Calculated properties

We ran rMGGAC on B2CSe in I-42d, tetragonal and found that its median optical excitation energy is 7.579 eV.

When Ti4Pt4AlInSb2 in I-4, tetragonal is calculated with DFT-HSE06, the median optical excitation energy is 3.512 eV and the energy of mixing ΔE_mix (reference states: Ti2Pt2InSb and Ti2Pt2AlSb, both in space group I-42d) is -1.181 meV atom⁻¹.

When YScO4 in Cm, monoclinic is calculated with LC-ωPBE, the median optical excitation energy is 17.06 eV.

We ran r2SCAN+D3(BJ) on Zn2SbPI2 in Pm, monoclinic and found that its median optical excitation energy is 4.825 eV.

When RbNa5As2 in P3m1, trigonal is calculated with M11, the median optical excitation energy is 7.984 eV.

We ran DFT-PBEsol on Li4SrBi2 in C2/m, monoclinic and found that its median optical excitation energy is 2.868 eV.

When BaRa2Al3Si3H3 in R3 is calculated with SCAN0, the median optical excitation energy is 4.290 eV.

When copper(I) nitrate in R-3c, rhombohedral is calculated with DFT-PBEsol, the median optical excitation energy is 1.306 eV.

When YCuW2O8 in P-1 is calculated with DFT-r2SCAN, the median optical excitation energy is 6.220 eV.

We ran DFT-r2SCAN on La3AuO6 in P2/m, monoclinic and found that its median optical excitation energy is 7.811 eV.

We ran DFT-HSE06 on In3Ga3PAs5 in R3 and found that its median optical excitation energy is 4.457 eV.

When OsGe in P213 is calculated with WC, the median optical excitation energy is 2.333 eV.

When Si4As3NO2 in P1, triclinic is calculated with DFT-HSE06, the median optical excitation energy is 5.901 eV.

When Sn4Hg2Se3Te3 in Pm, monoclinic is calculated with DFT-PBEsol, the median optical excitation energy is 1.681 eV.

When Cs2RbNa15As6 in P31m, trigonal is calculated with M11, the median optical excitation energy is 7.716 eV.

When Sb2OS2 in Cmc21 is calculated with GW (G0W0 from r2SCAN), the median optical excitation energy is 4.333 eV.

When Mg4N2HF in Imma is calculated with DFT-PBEsol, the median optical excitation energy is 6.203 eV.

We ran DFT-HSE06 on Mg4CdBeS3Te3 in Cm, monoclinic and found that its median optical excitation energy is 6.473 eV.

When RaAg2SiS4 in I222, orthorhombic is calculated with DFT-PBEsol, the median optical excitation energy is 5.564 eV.

We ran DFT-HSE06 on Ag2AuVTe4 in P-42m and found that its median optical excitation energy is 4.065 eV.

We ran DFT-HSE06 on BaGeN2 in I-42d, tetragonal and found that its median optical excitation energy is 8.137 eV.

When Mg2Cd3SSe4 in Cm, monoclinic is calculated with DFT-PBEsol, the median optical excitation energy is 5.240 eV.

When barium hexafluorostannate in R-3m, rhombohedral is calculated with DFT-HSE06, the median optical excitation energy is 16.40 eV.

We ran DFT-HSE06 on HfZrSi2O8 in I-4m2, tetragonal and found that its median optical excitation energy is 12.11 eV.

When Na2LiBiO4 in Fmmm, orthorhombic is calculated with mBJ, the median optical excitation energy is 6.580 eV.

We ran DFT-HSE06 on HfZrSi2C4 in P3m1, trigonal and found that its median optical excitation energy is 4.823 eV.

When Cd5BeS3Te3 in Cm, monoclinic is calculated with DFT-HSE06, the median optical excitation energy is 5.680 eV.

We ran DFT-PBEsol on orthorhombic perovskite strontium zirconate in Pnma, orthorhombic and found that its median optical excitation energy is 8.101 eV.

When cadmium selenide in P42/mnm, tetragonal is calculated with AM05, the median optical excitation energy is 4.228 eV.

When Ca4H3F5 in P-43m, cubic is calculated with r2SCAN+rVV10, the median optical excitation energy is 10.32 eV.

When Ba2GeAs2 in P21/c, monoclinic is calculated with DFT-PBEsol, the median optical excitation energy is 2.668 eV.

When Mo3WS4Se4 in Pm, monoclinic is calculated with r2SCAN+D3(BJ), the median optical excitation energy is 4.052 eV and the energy of mixing ΔE_mix (reference states: WSSe and MoSSe, both in space group Pnnm) is -1.128 meV atom⁻¹.